First-principles data

β-Si3N4 (0001) with surface densities of 6.0 nm⁻² for NH2 and 6.0 nm⁻² for NH, C atom (in a molecule with no bond to the surface; bonded to 3 H and C; one of 3 alike) of intact adsorbed (2,4-dimethylpentadienyl)(ethylcyclopentadienyl)ruthenium, adsorption density 0.67 nm⁻² | r2SCAN on r2SCAN+rVV10 geometries | ground-state partial charge on C from Bader analysis 0.07 e | Q_Bader of C (final state, incl. core-hole charge) -1.11 e | gain in QTAIM electron population of the adsorbate due to the core hole (exaggerates the charge transfer) 0.05 | highest minus lowest initial-state C 1s core-level shift (CLS) among like atoms 0.26 eV
pristine TiN(100), C atom (in C11H10Co2O5; bonded to O and Co; one of 4 alike) of the adsorbed product of the step CCTBA → CO* + C11H10Co2O5* (CCTBA dissociates at its Co-C bond), adsorption density 0.86 nm⁻² | r2SCAN on r2SCAN+rVV10 geometries (remark: the product may have lower forms) | ground-state partial charge on C from Bader analysis 0.83 e | Q_Bader of C (final state, incl. core-hole charge) 0.18 e | gain in QTAIM electron population of the adsorbate due to the core hole (exaggerates the charge transfer) 0.87 | highest minus lowest initial-state C 1s core-level shift (CLS) among like atoms 0.26 eV
OH-terminated m-HfO2(-111) (terminal OH: 2.3 nm⁻², bridging OH: 2.3 nm⁻²), C atom (bonded to 3 H and C) of intact adsorbed HNEtMe, adsorption density 0.76 nm⁻² | r2SCAN on r2SCAN+rVV10 geometries | ground-state partial charge on C from Bader analysis -0.07 e | Q_Bader of C (final state, incl. core-hole charge) -1.12 e | gain in QTAIM electron population of the adsorbate due to the core hole (exaggerates the charge transfer) 0.09
4H-silicon carbide in No. 186, sulfur-fluorine pair (S_C–F_i), 4H polytype, -1 charge state, C site with 4 Si neighbors at 1.88–1.90 Å | DFT-r2SCAN | QTAIM charge of a single C atom 3.5 Å away from the defect centre -2.70 e | QTAIM charge of a single C atom 3.8 Å away from the defect centre -2.79 e | QTAIM charge of a single C atom 4.0 Å away from the defect centre -2.81 e | QTAIM charge of a single Si atom 4.4 Å away from the defect centre 2.75 e | QTAIM charge of a single C atom 5.6 Å away from the defect centre -2.73 e
Mo(110) (clean surface), C atom (bonded to N and 3 C) of intact adsorbed tBuNH2, adsorption density 0.89 nm⁻² | r2SCAN on r2SCAN+rVV10 geometries | ground-state partial charge on C from Bader analysis 0.38 e | Q_Bader of C (final state, incl. core-hole charge) -0.72 e | gain in QTAIM electron population of the adsorbate due to the core hole (exaggerates the charge transfer) 0.40
In2O3(111) (bixbyite, clean surface), C atom (bonded to 3 H and O) of intact adsorbed MeOH, adsorption density 0.56 nm⁻² | r2SCAN on r2SCAN+rVV10 geometries | ground-state partial charge on C from Bader analysis 0.48 e | Q_Bader of C (final state, incl. core-hole charge) -0.59 e | gain in QTAIM electron population of the adsorbate due to the core hole (exaggerates the charge transfer) 0.14
Ru(0001) (clean surface), C atom (bonded to 2 H, C and Si) of intact adsorbed (3-aminopropyl)triethoxysilane, adsorption density 0.63 nm⁻² | r2SCAN on r2SCAN+rVV10 geometries | ground-state partial charge on C from Bader analysis -0.81 e | Q_Bader of C (final state, incl. core-hole charge) -1.45 e | gain in QTAIM electron population of the adsorbate due to the core hole (exaggerates the charge transfer) 0.50
fluorinated bixbyite Y2O3(111) with a bridging fluorine density of 3.1 × 10¹⁴ cm⁻², C atom (in C2H5S; bonded to 3 H and C) of reacted EtSH (split into C2H5S (on Y) and H (on O)), adsorption density 0.52 nm⁻² | r2SCAN on r2SCAN+rVV10 geometries (remark: other products may be lower) | ground-state partial charge on C from Bader analysis 0.04 e | Q_Bader of C (final state, incl. core-hole charge) -1.11 e | gain in QTAIM electron population of the adsorbate due to the core hole (exaggerates the charge transfer) 0.12
hydroxylated α-Al2O3(0001) slab carrying 15.3 bridging OH groups per square nanometer of surface, C atom (in C8H17Cu2N2; bonded to H, N and 2 C; one of 2 alike) of the adsorbed product of the step O-H* + [Cu(iPr-amd)]2 → O-Cu2(iPr-amd)* + HiPr-amd (iPr-amd = N,N'-diisopropylacetamidinato), adsorption density 0.73 nm⁻² | r2SCAN on r2SCAN+rVV10 geometries (remark: the product may have lower forms) | ground-state partial charge on C from Bader analysis 0.42 e | Q_Bader of C (final state, incl. core-hole charge) -0.74 e | gain in QTAIM electron population of the adsorbate due to the core hole (exaggerates the charge transfer) 0.12
amorphous SiO2 surface at a coverage of 4.1 OH per nm², C atom (bonded to 3 H and C; one of 8 alike) of intact adsorbed Hf(OiPr)4, adsorption density 0.34 nm⁻² | r2SCAN on r2SCAN+rVV10 geometries (remark: one small patch, and a learned potential made the glass; the surface is metastable, as it has a lower form; at best metastable, as a reacted form is lower) | ground-state partial charge on C from Bader analysis 0.07 e | Q_Bader of C (final state, incl. core-hole charge) -1.10 e | gain in QTAIM electron population of the adsorbate due to the core hole (exaggerates the charge transfer) 0.04 | highest minus lowest initial-state C 1s core-level shift (CLS) among like atoms 0.41 eV
hydroxylated β-Ga2O3(010), with 5.8 terminal OH and 5.8 bridging OH per nm², C atom (in C11H25HfN3; bonded to H, 2 C and Hf; one of 5 alike) of reacted HfCp(NMe2)3 (turned into C11H25HfN3 (with H2 from the slab, on O)), coverage 0.73 per nm² | r2SCAN on r2SCAN+rVV10 geometries (remark: other products may be lower) | ground-state partial charge on C from Bader analysis -0.25 e | Q_Bader of C (final state, incl. core-hole charge) -1.29 e | gain in QTAIM electron population of the adsorbate due to the core hole (exaggerates the charge transfer) 0.13 | highest minus lowest initial-state C 1s core-level shift (CLS) among like atoms 0.44 eV
Si(100)(2×1) with 0.5 ML OH and 0.5 ML H paired on each dimer, with OH confined to one side of the row, C atom (in a molecule with no bond to the surface; bonded to 3 H and C) of intact adsorbed EtCOOH, adsorption density 0.85 nm⁻² | r2SCAN on r2SCAN+rVV10 geometries (remark: the surface is metastable, as it has a lower form; at best metastable, as a reacted form is lower) | ground-state partial charge on C from Bader analysis 0.06 e | Q_Bader of C (final state, incl. core-hole charge) -1.09 e | gain in QTAIM electron population of the adsorbate due to the core hole (exaggerates the charge transfer) 0.06
clean m-ZrO2(-111), C atom (bonded to 2 H, C and Al; C-C 1.54 Å, C-Al 2.00 Å) of intact adsorbed AlEt3, adsorption density 0.75 nm⁻² | r2SCAN on r2SCAN+rVV10 geometries | ground-state partial charge on C from Bader analysis -0.55 e | Q_Bader of C (final state, incl. core-hole charge) -1.23 e | gain in QTAIM electron population of the adsorbate due to the core hole (exaggerates the charge transfer) 0.12
hydroxylated (0001) surface of wurtzite ZnO with 5.6 bridging OH groups per nm², C atom (in C3H7O; bonded to H, O and 2 C) of reacted iPrOH (split into C3H7O (on Zn) and H (on O)), adsorption density 0.92 nm⁻² | r2SCAN on r2SCAN+rVV10 geometries (remark: the slab has an unscreened polarization field; other products may be lower) | ground-state partial charge on C from Bader analysis 0.61 e | Q_Bader of C (final state, incl. core-hole charge) -0.52 e | gain in QTAIM electron population of the adsorbate due to the core hole (exaggerates the charge transfer) 0.17
bare CoSi2(111), ending in a Si-Co-Si trilayer, C atom (bonded to H, 2 C and Zr) of intact adsorbed ZrCp(NMe2)3, coverage 0.91 per nm² | r2SCAN on r2SCAN+rVV10 geometries (remark: partly dissociated, with a bond stretched by over 18%; a charge-transfer final state, so the main line may lie higher) | Q_Bader of C (final state, incl. core-hole charge) -1.28 e | gain in QTAIM electron population of the adsorbate due to the core hole (exaggerates the charge transfer) 0.67
pristine AlN(10-10), C atom (bonded to H and 2 C; 3.0 Å above the adsorbate-free surface's top heavy atom) of adsorbed Pt(MeCp)Me3 (with a ligand detached from its metal), adsorption density 1.08 nm⁻² | r2SCAN on r2SCAN+rVV10 geometries (remark: partly dissociated, with a bond stretched by over 18%) | ground-state partial charge on C from Bader analysis -0.17 e | Q_Bader of C (final state, incl. core-hole charge) -1.20 e | gain in QTAIM electron population of the adsorbate due to the core hole (exaggerates the charge transfer) 0.23